Computed values

We ran r2SCAN meta-GGA on tetragonal Al4CoFe3 [P4/mmm, tetragonal] and found that its principal plasma energy ratio ħω_p,mid/ħω_p,max is 1, its α_sol (flat surface) is 49 %, its light transmittance τv of a layer of thickness 10 nm under daylight illumination is 23 %, its quasi-static Q_LSPR (−ε1/ε2) at 633 nm is 0.00, its R(633 nm) is 54 % and its absolute reflectance anisotropy between polarizations at 633 nm is 3 points.
We ran r2SCAN meta-GGA on RbAg2PO4 [I-42m] and found that its calculated smallest direct gap is 2.33 eV.
When monoclinic InSbSe4 [P2/m, monoclinic] is calculated with optB86b-vdW, the V/N is 24.9 Å3/atom.
We ran HSE06 hybrid DFT on MgGeAs2 [I-42d] (temperature: 600) and found that its phonon thermal conductivity along c at 600 K from Boltzmann transport calculations with the HSE06 hybrid functional is 7.69 W m⁻¹ K⁻¹.
We ran HSEsol on orthorhombic AlO5Ti2 [Cmcm, orthorhombic] and found that its calculated E_gap is 1.36 eV.
When cubic Ca3CdTe4 [P-43m, cubic] is calculated with r2SCAN meta-GGA, the modulus of rigidity is 5 GPa and the elastic modulus is 15 GPa.
When rhombohedral As2Fe4Na [R-3m, rhombohedral] is calculated with r2SCAN meta-GGA, the ΔHf is -0.22 eV per atom.
When Sc2RhCu [Pmma] is calculated with r2SCAN meta-GGA, the rms Fermi velocity is 5.07 10⁵ m/s, the unscreened plasma frequency along a is 4.75 eV, the b-axis plasma energy ħω_p is 5.08 eV and the c-axis plasma energy ħω_p is 3.69 eV.
We ran HSE06 hybrid DFT on monoclinic Hg2S3Zn [Cc, monoclinic] and found that its calculated smallest direct gap is 1.16 eV, its mass density is 6.57 g cm⁻³ and its ΔE vs. competing phases is 9 meV per atom.
We ran HSE06 hybrid DFT on monoclinic Ba4O9Ta2 [C2/c, monoclinic] and found that its calculated smallest direct gap is 5.07 eV, its calculated band-gap energy (incl. SOC) is 5.03 eV, its mass density is 6.99 g cm⁻³ and its ΔE vs. competing phases is 31 meV per atom.
We ran r2SCAN meta-GGA on monoclinic MgNi3P2 [C2/m, monoclinic] and found that its net magnetization is 0.00 μB/atom.
When a (10-11) slab of rhombohedral B6CaO18SnSr6 [R-3, rhombohedral] is calculated with r2SCAN meta-GGA, the γ_surf is 1.05 J/m^2.
When hexagonal GeNZr2 [P63/mmc, hexagonal] is calculated with r2SCAN meta-GGA, the mass density is 7.04 g cm⁻³, the ΔE vs. competing phases is 138 meV per atom, the E_coh is 6.29 eV per atom and the total DOS at the Fermi energy is 0.39 per eV per atom.
When monoclinic Ir4Si5 [P21/m, monoclinic] is calculated with r2SCAN meta-GGA, the modulus of rigidity is 108 GPa and the elastic modulus is 277 GPa.
We ran r2SCAN meta-GGA on FeB-type TiSi [Pnma] and found that its λ⟨ω²⟩ (r2SCAN, with any SOC correction) is 141 meV² and its Allen–Dynes logarithmic average frequency is 30.0 meV.
We ran r2SCAN meta-GGA on Rb2HfO3 [Cmcm] and found that its compression modulus is 52 GPa.